First-principles data

Task: estimate the GGA-PBEsol result for a (001) slab of MnNi₂ in I4₁/amd, No. 141 (thickness t = 5.4 Å).
Answer: magnetic moment 1.5 μB/atom